DFT results

[transition-state theory on r2SCAN+rVV10 (no better than guessing on published processes)] clean W(110) vs. a-Si3N4 bearing 4.3 NH2/nm² and 4.3 NH/nm², initial uptake of tetrakis(dimethylamido)molybdenum after the inhibitor aniline (100 Pa; a full layer wherever it stays), p_precursor = 10 Pa (remark: this method missed its lab check on sticking probabilities; first steps on ideal surfaces, not a film's selectivity; one patch of a glass that a learned potential made; the reference surface relaxed to a lower form; the slab has a lower form; this approach missed its lab check on selectivity; uptake on W(110) may be too high): log10 of the uptake rate on W(110) over that on Si3N4 (150 °C) = 0.0, log10 of the uptake rate on W(110) over that on Si3N4 (250 °C) = -0.7, log10 of the uptake rate on W(110) over that on Si3N4 (350 °C) = -1.1